DFT results

According to optB88-vdW, LiZnH3 (space group R-3c) has a formation energy of -0.12 eV atom⁻¹.

At the DFT (LDA) level, NbPt2Ge3 (space group Pm) shows an electronic density of states near the Fermi level (within about 0.2 eV) of 0.427 states/eV per atom.

According to vdW-DF3-opt1, LaZnGa (space group P6_3/mmc) has a V/N of 22.5 Å3/atom.

According to SevenNet-l3i5 (machine-learned potential), PbCl2 (space group P21/m) has a lowest zone-center optical phonon frequency (negative if imaginary) of 33.67 cm-1.

According to DFT (PBEsol), AlB2 (space group P6/mmm) has a V/N of 8.5 Å3/atom.

At the DFT (PBEsol) level, Cs2Li2ThO4 (space group C2/m) shows a lowest zone-center optical phonon frequency (negative if imaginary) of 38.96 cm-1, an orientationally averaged electronic relative permittivity εr,∞ of 3.888 and a long-wavelength index of refraction (isotropic average) of 1.972.

According to DFT (r2SCAN), Na3Li3TePo2 (space group Imm2) (+1.5% axial strain in the [001] direction) has a lowest zone-center optical phonon frequency (negative if imaginary) of 43.45 cm-1, an orientationally averaged electronic relative permittivity εr,∞ of 4.605 and a long-wavelength index of refraction (isotropic average) of 2.146.

At the DFT (PBEsol) level, Ba2SrCd2 (space group P-3m1) shows a formation energy of -0.20 eV atom⁻¹.

According to BEEF-vdW, MgCdGe2P4 (space group I-4) has a me* of 0.12 m_e.

According to r2SCAN+D3(BJ), HgSbP (space group Cm) (-1.6% axial strain in the [010] direction) has a unit-cell parameter a of 6.410 Å, a length of lattice vector b of 3.634 Å, a cell parameter along the c axis of 7.538 Å, a theoretical density of 6.956 g cm⁻³, a mean nearest-neighbor separation of 2.836 Å and a min. Hg–1NN distance of 3.398 Å.

At the hybrid DFT (HSE06) level, FeAs2 (space group Pnnm) (at 2 GPa) (remark: doubtful: the k-points may have missed a band edge, or a crossing of bands) shows a calculated direct band gap of 1.769 eV.

At the MACE-MPA-0 (machine-learned potential) level, CaMgAg4 (space group F-43m) shows a V/N of 21.3 Å3/atom.

According to PBEsol+DMFT, TiSnPtSe6 (space group P312) has a largest screened d-shell local moment in the paramagnetic phase of 0.068 μB and a maximum instantaneous local moment of a d shell of 1.419 μB.

According to PET-OMat-S (machine-learned potential), TiV4Mo3 (space group P4/mmm) has a lowest zone-center optical phonon frequency (negative if imaginary) of 127.0 cm-1.

According to AM05, CdLa2SiO6 (space group R-3) has a calculated direct band gap of 4.059 eV.

According to DFT (r2SCAN), TiAgCu (space group I4mm) has a V/N of 15.1 Å3/atom.

According to TASK, Cu2TlBSe4 (space group I-4) (remark: doubtful) has a me* of 0.22 m_e.

According to hybrid DFT (HSE06), TaCo2Al (space group Fm-3m) (-2.25% biaxial strain in the (001) plane, other dimensions held) (remark: without LO-TO splitting) has a highest-frequency Γ mode without LO–TO splitting of 348 cm-1.

According to DFT (r2SCAN), Ni5Al3 (space group Cmmm) (+1% biaxial strain in the (100) plane) has a longest center-to-vertex distance in the Ni coordination polyhedron of 2.899 Å and a (100) out-of-plane strain of -1.408 %.

According to hybrid DFT (HSE06), In4BAs3Sb2 (space group Cm) (remark: doubtful: the gap is so narrow that the bands may be inverted) has a hole effective mass (harmonic mean over directions) of 0.055 m_e.

According to r2SCAN+D3(BJ), Mo3S2Se3Te (space group Cm) has a unit-cell parameter a of 17.08 Å, a length of lattice vector b of 3.297 Å, a cell parameter along the c axis of 6.790 Å, a theoretical density of 6.475 g cm⁻³, a mean nearest-neighbor separation of 2.478 Å and an angle between the a and c axes of the conventional cell of 106.1 deg.

According to PET-OMAD-S (machine-learned potential), Sc3InN4 (space group Pmmm) has a K0 of 196 GPa.

According to vdW-DF2, Hf2TiC3 (space group I4/mmm) has a formation energy of -0.95 eV atom⁻¹.

At the DFT (LDA) level, NiPt2Rh (space group P4/mmm) shows an electronic density of states near the Fermi level (within about 0.4 eV) of 1.553 states/eV per atom, a spin polarization ratio near the Fermi energy of -18.84 % and a maximum spin magnetic moment on a single atom of 0.657 μB.